Calculated properties

Cs2YScSe4 (P-3m1, #164); BEEF-vdW; computed bandgap: 1.70 eV